{"compound": "IrRh2Fe", "space_group": "I4/mmm", "method": "r²SCAN", "EFG V_zz (Fe) [×10²¹ V/m²]": -0.18, "EFG V_zz (Ir) [×10²¹ V/m²]": -3.47, "iridium electric field gradient (EFG) asymmetry parameter": 0.32}
{"compound": "amorphous Ge33Sb17S28Te22", "method": "r²SCAN with HSE06's shift", "remark": "a learned potential made the glass; this method failed a lab check: Tauc gap, between like materials", "calculated band gap energy by the Tauc method [eV]": 0.653}
{"compound": "Ga4AuPd3", "space_group": "R3", "method": "r²SCAN", "EFG V_zz (Au) [×10²¹ V/m²]": 1.06, "gold electric field gradient (EFG) asymmetry parameter": 0.00}
{"compound": "tetragonal dicopper sulfide", "method": "HSE06 + spin-orbit coupling", "undoped electrical conductivity over relaxation time along the a axis at 900 K [×10¹⁸ per Ω m s]": 0.00027, "undoped electrical conductivity over relaxation time along the c axis at 900 K [×10¹⁸ per Ω m s]": 0.00027}
{"compound": "PtLaRa2O6", "space_group": "Fm-3m", "method": "r²SCAN", "spin-wave stiffness constant D [meV Å²]": 631, "exchange stiffness coefficient [pJ/m]": 1.6}
{"compound": "V2HgCeO8", "space_group": "I-4m2", "method": "r²SCAN", "EFG V_zz (Hg) [×10²¹ V/m²]": 12.5, "mercury electric field gradient (EFG) asymmetry parameter": 0.00, "absolute value of the nuclear quadrupole coupling constant of mercury [MHz]": 117, "position of the highest-frequency peak in the mercury NQR spectrum [MHz]": 58.3}
{"compound": "Ba2La(CO3)3F", "space_group": "P21/m", "system": "at 300 K", "method": "r²SCAN", "90% thermal conductivity accumulation frequency [cm-1]": 121}
{"compound": "AuPaI6", "space_group": "P-1", "system": "197Au Mössbauer spectrum", "method": "r²SCAN+rVV10", "quadrupole splitting (QS) at the Au site [mm/s]": -3.52, "EFG V_zz (Au) [×10²¹ V/m²]": -32.9, "gold electric field gradient (EFG) asymmetry parameter": 0.23}
{"compound": "Rh2SrO4", "space_group": "I4_1", "method": "r²SCAN", "plasma energy [eV]": 0.63, "Fermi-surface rms average of v_F [×10⁵ m/s]": 0.90, "product of resistivity and mean free path [×10⁻¹⁶ Ω m²]": 123, "lowest free-carrier plasma energy [eV]": 0.54, "ħω_p (max) [eV]": 0.78, "ρλ along the most favorable axis [×10⁻¹⁶ Ω m²]": 85.1}
{"compound": "Ba2GeAs2", "space_group": "P2_1/c", "method": "r²SCAN + spin-orbit coupling", "remark": "The undoped crystal's own electrons and holes change the coefficient by 10 μV/K or more up to 10¹⁸ per cm³ at 600 K and up to 10¹⁹ at 900 K, and the second set's often at heavier doping and lower temperature too. Those values, of which some even have their sign reversed, hang on the gap, and on giving electrons and holes the same relaxation time. r2SCAN usually makes a gap too narrow. HSE06 gives these bands a gap of 0.91 eV", "Seebeck coefficient S of the undoped material in its most conductive direction at 300 K [μV K⁻¹]": -833, "undoped Seebeck coefficient along the second-best conducting direction at 300 K [μV K⁻¹]": -411}
{"compound": "OsSbTe", "space_group": "P2_1/c", "method": "r²SCAN", "hole polaron effective mass [m_e]": 1.5}
{"compound": "AuPdGe2", "space_group": "P-3m1", "method": "r²SCAN", "EFG V_zz (Au) [×10²¹ V/m²]": -14.8, "gold electric field gradient (EFG) asymmetry parameter": 0.00}
{"compound": "amorphous Al3O3N", "system": "N on O's site, mean over sites, Fermi level at the valence band's top, against N2 molecules and O2 molecules", "method": "HSE06", "remark": "this method failed its lab check in oxides; a learned potential made the glass", "formation energy in charge state 0 [eV]": 5.24, "formation energy in charge state -1 [eV]": 6.80}
{"compound": "CoYGe", "space_group": "P4/nmm", "method": "r²SCAN + spin-orbit coupling", "magnetic anisotropy energy density [MJ/m³]": 0.11, "magnetocrystalline anisotropy energy [meV per magnetic atom]": 0.038}
{"compound": "TaN in contact with SiGe (110)", "method": "r²SCAN", "interfacial energy γ [J/m^2]": 0.87}
{"compound": "spurrite (Ca5Si2O11C)", "system": "Si interstitial, under the most favorable growth conditions for the defect", "method": "r²SCAN with HSE06 band edges", "remark": "further charges may be stable", "formation energy at the VBM for charge state +3 [eV]": -1.39, "formation energy at the VBM for charge state +2 [eV]": 0.11}